{"formula": "CH₃CH* dissociation to CH₃* + CH* on NiSi₂(111)-Si", "xc": "harmonic transition-state theory on r²SCAN+rVV10//rev-vdW-DF2", "remark": "the same calculation in rev-vdW-DF2 missed its lab check on barriers", "log10 of the forward rate constant in s⁻¹ at 200 °C": -9.6, "log10 of the forward rate constant in s⁻¹ at 300 °C": -5.6, "log10 of the forward rate constant in s⁻¹ at 400 °C": -2.8, "log10 kb (s⁻¹ per site, unit coverages) at 300 °C": -7.0}
{"formula": "amorphous InGaZnO_x (In/Ga/Zn molar ratio 5/1/3)", "case": "O vacancy (charge +1)", "xc": "LAK on r²SCAN geometries", "remark": "not checked against measurements; a learned potential made the glass; such forms are almost never the stable ones; most sites may ionize in a larger cell; some sites aren't minima in HSE06; some sites ionize in HSE06", "site-averaged root-mean-square width of the overall ESR hyperfine envelope from In, Ga and H nuclei (15 sites) [mT]": 166.3, "narrowest overall EPR linewidth (standard deviation) from In, Ga and H hyperfine interactions across 15 sites [mT]": 18.7, "largest overall EPR linewidth (standard deviation) from In, Ga and H hyperfine interactions across 15 sites [mT]": 425.2, "1σ spread over 15 sites in the rms width of the full EPR spectrum due to In, Ga and H hyperfine splittings [mT]": 134.1}
{"formula": "Cu7Cd4As", "sg": "Pnnm", "case": "r2SCAN structure, axes c < a < b", "xc": "HSE06 + Boltzmann transport with a constant mean free path", "remark": "the same calculation in r2SCAN missed its lab check; a component's sign depends on the scattering that is assumed", "ordinary Hall coefficient R0 at 295 K in a weak field parallel to a (negative for electron-like carriers) [×10⁻¹⁰ m³/C]": 0.946, "ordinary low-field Hall coefficient RH for B ∥ b at 295 K (negative for electrons) [×10⁻¹⁰ m³/C]": 0.496, "ordinary weak-field Hall coefficient at 295 K with the field along the c axis (negative for electron-like carriers) [×10⁻¹⁰ m³/C]": 2.34, "ordinary ⟨RH⟩ (295 K, B → 0, orientation average) [×10⁻¹⁰ m³/C]": 1.26}
{"formula": "an O vacancy holding one H in amorphous In-Ga oxide (In:Ga = 2:1)", "case": "mean over 8 sites with 2 In + 1 Ga around the site", "xc": "hybrid DFT (HSE06)", "remark": "a learned potential made the glass; not checked against measurements; leaves out levels buried in the valence band; some of its traps are shallow in r2SCAN, and may ionise in a larger cell", "occupied Kohn–Sham defect level relative to the CBM, q = -1 [eV]": -0.66}
{"formula": "gas-phase dissociation SbCl2(NHMe) → SbCl(NHMe) + Cl", "xc": "ωB97M-V//ωB97X-D3(BJ)", "remark": "not checked against measurements", "0 K bond dissociation energy [eV]": 3.50}
{"formula": "Si(111) with a full monolayer of H, one bound to each top Si atom", "case": "surface Si atom (bonded to 3 Si, and to F of the adsorbate; level with the adsorbate-free surface's top heavy atom; one of 2 alike) beside reacted ClF3 (split into ClF (with no bond to the surface) and 2 × F (on Si)), adsorbed at a surface density of 0.87 × 10¹⁴ per cm²", "xc": "HSE06 ΔSCF on r²SCAN+rVV10 geometries", "remark": "other products may be lower", "binding energy Eb of the silicon 2p3/2 level with respect to the vacuum level of the surface without adsorbates (calibrated to one measured line) [eV]": 105.13, "Si 2p3/2 binding energy shift relative to the substrate peak [eV]": 1.07}
{"formula": "amorphous form of In₂O₃", "case": "O atom (bonded to 3 In at 2.01 to 2.12 Å), undefected host, quenched structure no. 4", "xc": "LAK on r²SCAN geometries", "remark": "such values missed their lab check; a learned potential made the glass", "¹⁷O quadrupole coupling constant (C_Q) [MHz]": 3.73}
{"formula": "stack of SiO2 on 4H-SiC(11-20)", "case": "interface ID: 2", "xc": "hybrid DFT (HSE06)", "remark": "one small model of the interface; this method missed its lab check", "valence band offset (VBM of 4H-SiC less that of amorphous SiO2) [eV]": 2.11, "conduction band offset (CBM of amorphous SiO2 less that of 4H-SiC) [eV]": 2.23}
{"formula": "baddeleyite (ZrO₂)", "case": "C substituting for O neighboring Si substituting for Zr, charge +2, on the O site with 3 Zr at 2.05 to 2.16 Å, atom: C with 2 O at 1.43 to 1.47 Å, 1 Si at 1.85 Å and 1 Zr at 2.44 Å, part of the defect", "xc": "HSE06 ΔSCF on r²SCAN geometries", "remark": "such values missed their lab check", "C 1s BE shift referenced to the C_i defect with charge +4 [eV]": -6.82}
{"formula": "underdense amorphous InGaZnO₄ of density 5.53 g/cm³", "case": "O atom (bonded to 1 In, 1 Ga and 2 Zn; 2.44 Å from the defect) at an O vacancy (charge 0; the missing O was bonded to 2 In, 1 Ga and 1 Zn; nearest metals Ga at 1.4 Å, Zn at 1.6 Å, In at 2.5 Å, In at 2.9 Å and Ga at 3.1 Å)", "xc": "DFT (r2SCAN)", "remark": "not checked against measurements; a learned potential made the glass; with the core hole its sign may differ", "initial-state O 1s binding energy relative to the average for oxygen in the defect-free film [eV]": 0.09, "O 1s BE shift (initial state only, same atom, defective minus pristine) [eV]": 0.01}
{"formula": "layered hexagonal AlN alloyed with Ca and Zr (8.33% and 8.33% of the cation sublattice, respectively), flat layers imposed", "case": "cell and ions relaxed to zero stress, single Al₄₀Ca₄Zr₄N₄₈ SQS cell", "xc": "DFT (PBEsol)", "remark": "not checked against measurements", "cell parameter a [Å]": 3.391, "unit-cell dimension along the c axis [Å]": 4.293}
{"formula": "otherwise hydrogen-covered Si₀.₅Ge₀.₅(001)-(2×1) surface, epitaxially strained to the Si lattice parameter (−2.0%)", "case": "reaction Ge2H6(g) → GeH3* + GeH3* (dissociative adsorption) at the two atoms of one dimer (bare Ge and bare Ge), surface supercell of 2.36 nm²", "xc": "rev-vdW-DF2//r²SCAN+rVV10", "remark": "not checked against measurements; one random arrangement of the alloy", "reactant adsorption energy (negative if bound) [eV]": -0.45, "E(product, best site found) − E(separated reactants) [eV]": -1.79}
{"formula": "amorphous In-Ga-Zn oxide (In:Ga:Zn = 5:1:6)", "case": "metal with a share of the trapped electrons at interstitial H (charge -1; with two electrons trapped on metals)", "xc": "r²SCAN ΔSCF", "remark": "not checked against measurements; a learned potential made the glass; most sites may ionize in a larger cell; some sites aren't minima in HSE06; most sites include a lasting rearrangement of the glass; most sites are probably less stable than at charge +1", "1σ width of the In 3d core-level shift (CLS) distribution for the 17 sites where that species is In [eV]": 0.18, "1σ width of the Zn 2p core-level shift (CLS) distribution for the 7 sites where that species is Zn [eV]": 0.31}
{"formula": "Rh(PF₃)₂_ads on rhodium (211)", "xc": "RPBE//rev-vdW-DF2", "remark": "the same calculation in rev-vdW-DF2 missed its lab check; some starts fell apart, so it may be short-lived", "energy of formation from Rh(s), HF(g), PH₃(g) and H₂(g) [eV]": -3.97}
{"formula": "amorphous SiO2 with 4.1 Si-CH3 per nm²", "case": "recoil ejection of Si(CH3)2 from the surface, 1.45 nm² cell, 0 K, initial velocity along the outward normal given to the whole Si(CH₃)₂ unit, which is anchored by 2 Si-O bonds and whose Si sits 2.64 Å below the top atom", "xc": "r²SCAN molecular dynamics", "remark": "not checked against measurements; a learned potential made the glass; the threshold for a recoil of one of its atoms alone could be quite different", "threshold recoil energy (at which the Si leaves as SiO(CH3)2) [eV]": 15.4}
{"formula": "B2* → 2 B* on Ir(211)", "xc": "rev-vdW-DF2", "remark": "not checked against measurements", "ΔE_rxn (species adsorbed separately) [eV]": -1.21}
{"formula": "amorphous Al₂O₃ network", "case": "reaction Al-O + CH3OH → Al-OCH3 + H-O of one molecule with one Al-O bond, local geometry of one bond selected for a low transition state: length 2.08 Å, Al–O–Al angles involving it 88° and 125°, 5 O nearest neighbours at the attacked Al, 3 Al at the leaving O", "xc": "r²SCAN on r²SCAN+rVV10 geometries", "remark": "the same calculation in r2SCAN+rVV10 missed its lab check on reaction energies; a learned potential made the glass; other bonds change too; the search is unsure in glasses with a metal; the attacked bond doesn't fully break", "energy of reaction from the separated gas molecule and glass, negative when energetically favored [eV]": 1.07}
{"formula": "amorphous ZrSiO4", "case": "reaction Zr-O + H2O → Zr-OH + H-O of one molecule with one Zr-O bond, at one 2.12 Å bond picked as typical, with the attacked Zr bonded to 7 O, and the leaving O to 3 Zr at angles of 109° and 132° to the bond, with the molecule beside it, before it reacts", "xc": "r²SCAN+rVV10", "remark": "a learned potential made the glass; other bonds change too", "distance between the attacked Zr and the leaving O [Å]": 2.09, "distance from the molecule-derived O to the attacked Zr site [Å]": 4.67, "distance between the O of the molecule and the transferred H [Å]": 0.98, "distance between the leaving O and the transferred H [Å]": 3.00}
{"formula": "W", "sg": "Im3̄m", "case": "free-standing (100) nanofilm (thickness 1.75 nm), 11-layer slab", "xc": "PBEsol + non-self-consistent spin-orbit coupling on rescaled r²SCAN geometries", "Fermi-level DOS per atom [states/(eV atom)]": 0.529}
{"formula": "metal–ferroelectric–metal stack (P4mm BaTiO₃ (001) film, TiN (001) electrodes, short-circuited)", "case": "16 cation planes thick, ending in TiO2 below and BaO above, rock-salt TiN strained to fit the film, abrupt single-domain model", "xc": "r²SCAN+rVV10", "remark": "not checked against measurements; the electrode is strained by up to 6.1%; carriers spilled into the film in r2SCAN+rVV10, so barriers and fields reflect a pinned band edge, not the interface; rough, as the potential in the film isn't linear", "difference in average electron barrier height of the two interfaces (polarization up minus down) [eV]": 0.17}
{"formula": "Ni₂Si", "sg": "Pnma", "case": "Fᵢ diffusion", "xc": "r²SCAN+rVV10 on rescaled r²SCAN geometries", "remark": "not checked against measurements", "[010] migration barrier ΔE_mig without zero-point vibrational energy (ZPVE) [eV]": 0.36, "energy barrier for [010] diffusion with zero-point vibrational energy from r2SCAN [eV]": 0.35}
{"formula": "CH₃CHOH_ads on copper (111)", "xc": "rev-vdW-DF2", "remark": "this method missed its lab check", "E_f [CH₄(g)/H₂O(g)/H₂(g) reference] [eV]": 2.29}
{"formula": "SiH₂I surface species on the mixed Ni–Si termination of NiSi(111) with cyclopentadienyl (Cp) preadsorbed at an areal density of 1.9 nm⁻²", "case": "A = 1.54 nm²", "xc": "r²SCAN+rVV10//rev-vdW-DF2", "remark": "the same calculation in rev-vdW-DF2 missed its lab check on clean surfaces", "E_f [SiH₄(g)/HI(g)/H₂(g) reference] [eV]": -2.03}
{"formula": "substitutional N on the O site in amorphous Ga-Zn-O (Ga:Zn = 1:5)", "case": "at the oxygen site with four zinc nearest neighbours at 1.90, 1.95, 1.99 and 2.06 Å prior to defect formation", "xc": "hybrid DFT (HSE06)", "remark": "a learned potential made the glass; not checked against measurements, and a related check on crystals missed; a single hole may be bound too weakly; one site in one model", "effective electron–electron correlation energy U [eV]": 0.38}